Within one-shot HSE06 on r²SCAN+rVV10 orbitals and geometries, a free-standing (111) film of 5 cation layers cut from cubic (fluorite, Fm-3m) CeO2 (in-plane lattice relaxed, with areas as cut, bare) (remark: not checked against measurements; one-shot gaps come out too wide in this compound; the k-mesh can miss a band edge) is found to have an average bulk-based EA of the two surfaces of 2.83 eV.

the aqueous oxidation of the Si-Si bond of SiH(SiH3)(OH)-SiH3 (a cluster model of silicon) by peracetic acid with HF (3 further explicit waters, etchant at 1 mol/L, its parts already together, multistep oxidation) was studied in PBE0-D3(BJ)/SMD//B3LYP-D4 (remark: this method missed its lab check), where its complexation free energy at 25 °C (reactant complex minus separated reactants) equals 11.5 kJ/mol, its relative Gibbs energy of TS1 (Si-O bond forming and H transfer, 25 °C, separated reactants taken as zero) equals 55.3 kJ/mol, its free energy of the adduct intermediate relative to the isolated reactants at 25 °C equals 52.9 kJ/mol, its Gibbs free energy change from the separate reactants to transition state 2 (Si–O bond formation, Si–Si and O–O bond rupture, H transfer) at 25 °C equals 71.4 kJ/mol and its product-complex free energy at 25 °C, referenced to the free reactants equals -493.9 kJ/mol.

Cl-covered Pd(111) at a coverage of 5.1 Cl atoms/nm², starting from the clean surface (0.79 nm² slab cell) was studied in r²SCAN+rVV10 (remark: its electronic state is in doubt; r2SCAN+rVV10's magnetism here may be an artefact), where its back bonds broken per computational cell equals 0.

Within rev-vdW-DF2, the band of the umbrella of CH3 bonded to two Rh (one mode per cell) at the reacting site after the step OMe* → O* + CH3* (earlier: OMe is adsorbed alone) on pristine Rh(111) (1.0 nm² per periodic cell) (remark: such values missed their lab check in r2SCAN+rVV10; the product may have lower forms) is found to have a harmonic vibrational wavenumber ν̃ of 1231 cm^-1.